DFT results

| crystal | space group | system | theory | theoretical direct gap E_g,dir [eV] |
|---|---|---|---|---|
| tetragonal HfTiO4 | P-4m2, No. 115 | under 3 GPa | HSE06 | 3.950 |
| AlCl3 | C2/m | - | PBE0 | 7.407 |